Computed values

Ca₆Sr₂SiGe₃ (Pm, No. 6) was studied in DFT (PBEsol), where its E_mix (ref. SrCa₃Ge₂ and SrCa₃Si₂, both Pmc21) equals 0.304 meV atom⁻¹. Ca₃SrSiGe (Pm, No. 6) was studied in hybrid DFT (HSE06), where its E_mix (ref. SrCa₃Ge₂ and SrCa₃Si₂, both Pmc21) equals 0.147 meV atom⁻¹.